Computed values

compound & case & functional & remark & result \\
\hline
amorphous In-Zn mixed oxide with a molar In-to-Zn ratio of 1:3 & metal with a share of the trapped electrons at an O vacancy holding one H (charge -1; with two electrons trapped on metals) & LAK on r2SCAN geometries & such values missed their lab check, which had only other elements; a learned potential made the glass; most sites may ionize in a larger cell; some sites aren't minima in HSE06; some sites include a lasting rearrangement of the glass; most sites are probably less stable than at charge +1 & ¹¹⁵In NMR quadrupolar coupling magnitude abs(C_Q), averaged over 21 In sites 253 MHz; unsigned quadrupolar coupling C_Q of the ¹¹⁵In nucleus, lowest value among 21 sites where the species is In 79 MHz; largest absolute ¹¹⁵In quadrupole coupling constant C_Q among 21 sites where the atom is In 441 MHz; ¹¹⁵In C_Q magnitude std. dev. (1σ, 21 In sites) 84 MHz; mean magnitude of the ¹¹⁵In quadrupolar coupling constant C_Q over the 3 sites coordinated by 3 O 412 MHz; mean magnitude of the ¹¹⁵In quadrupolar coupling constant C_Q over the 11 sites coordinated by 4 O 224 MHz \\
amorphous InGaZnO4 (cooled at 270 K/ps) & metal with a share of the trapped electrons at an O vacancy holding one H (charge -1; with two electrons trapped on metals) & HSE06 on r2SCAN geometries & such values missed their lab check, which had only other elements; a learned potential made the glass; most sites may ionize in a larger cell; some sites aren't minima in HSE06; most sites include a lasting rearrangement of the glass; most sites are probably less stable than at charge +1 & ¹¹⁵In NMR quadrupolar coupling magnitude abs(C_Q), averaged over 28 In sites 328 MHz; unsigned quadrupolar coupling C_Q of the ¹¹⁵In nucleus, lowest value among 28 sites where the species is In 106 MHz; largest absolute ¹¹⁵In quadrupole coupling constant C_Q among 28 sites where the atom is In 585 MHz; ¹¹⁵In C_Q magnitude std. dev. (1σ, 28 In sites) 114 MHz; mean magnitude of the ¹¹⁵In quadrupolar coupling constant C_Q over the 10 sites coordinated by 3 O 358 MHz; mean magnitude of the ¹¹⁵In quadrupolar coupling constant C_Q over the 9 sites coordinated by 4 O 280 MHz \\